Computed values

[LDA] ZnPSeS2, nanosheet: electron affinity = 4.3 eV
[LDA] InGaS2 (010) surface in C2/c, #15, 11.9 Å film: electron affinity = 5.4 eV